DFT results

Calculations on gaseous Zr(OMe)4(NCMe) (name: (acetonitrile)tetramethoxozirconium) with ωB97M-V//ωB97X-D3(BJ) yield a nitrogen 2p content of the orbital containing the added electron in the rearranged negative ion of 37 %, a carbon 2p content of the orbital containing the added electron in the rearranged negative ion of 27 %, a zirconium 4d content of the orbital containing the added electron in the rearranged negative ion of 9 %, a carbon 2s content of the orbital containing the added electron in the rearranged negative ion of 9 %, an oxygen 2p content of the orbital containing the added electron in the rearranged negative ion of 5 % and a hydrogen 1s content of the orbital containing the added electron in the rearranged negative ion of 4 %.